DFT results

We ran DFT (r2SCAN) on CuGa4Pt (P4/mmm, No. 123) and found that its phonon-limited in-plane resistivity ρab at 300 K is 10.27 micro-ohm cm, its phonon-induced electrical resistivity in the c direction at 300 K is 11.01 micro-ohm cm, its electron-phonon coupling constant λ is 0.544 and its conduction-electron mean free path at 300 K is 9.339 nm. When CInMo2 (R3m, No. 160) is calculated with DFT (r2SCAN), the phonon-limited in-plane resistivity ρab at 300 K is 18.81 micro-ohm cm, the phonon-induced electrical resistivity in the c direction at 300 K is 50.47 micro-ohm cm, the electron-phonon coupling constant λ is 0.581 and the conduction-electron mean free path at 300 K is 5.386 nm.